We ran PBEsol on tetragonal NbPt2Ag in P4/mmm, tetragonal and found that its resistivity times mean free path, ρλ (along c) is 7.901 10⁻¹⁶ Ω m².

When rhombohedral Sr2AuN in R-3m, rhombohedral is calculated with HSE06 (remark: doubtful), the hole mass (harmonic mean over directions) is 1.533 m_e.

When hexagonal Sc3Si5 in P-62m, hexagonal is calculated with HSE06, the bulk modulus is 105 GPa.

When ZnAs in Pbca (-0.8% uniaxial strain along [010]) is calculated with r²SCAN, the longest distance from As to its first shell of neighbours is 2.661 Å and the mean transverse strain is 0.198 %.

When rhombohedral Al2AsSb in R-3m, rhombohedral is calculated with PET-OMAD-S (machine-learned potential), the formation energy is -0.1 eV/atom.

When monoclinic TiNbRu4Rh2Al4 in C2/m, monoclinic is calculated with r²SCAN, the volume is 14 Å³/atom.

When Nb2Si in I4/mcm is calculated with PBEsol, the density of states within about 0.2 eV of the Fermi level is 0.694 states/eV per atom, the Drude plasma energy (mean over directions) is 3.286 eV, the Drude plasma energy (in the basal plane) is 2.862 eV, the Drude plasma energy (along c) is 4.002 eV, the resistivity times mean free path, ρλ (mean over directions) is 17.92 10⁻¹⁶ Ω m² and the resistivity times mean free path, ρλ (in the basal plane) is 21.11 10⁻¹⁶ Ω m².

When monoclinic Sr2SnO2SeS in Cm, monoclinic (-1% biaxial strain parallel to (100)) is calculated with r²SCAN+SOC, the calculated smallest direct gap is 2.653 eV.

We ran LDA on orthorhombic TaMoCoPt in Pmmm, orthorhombic and found that its volume is 14 Å³/atom.

We ran r²SCAN on SrGa2P2 in R-3m and found that its hole mass (harmonic mean over directions) is 0.139 m_e.

We ran HSE06 on trigonal AuAl3P4 in P3m1, trigonal (remark: without LO-TO splitting) and found that its highest zone-center phonon is 455 cm-1.

We ran r²SCAN on tetragonal AgCd2GaSe4 in I-42m, tetragonal and found that its volume is 27 Å³/atom.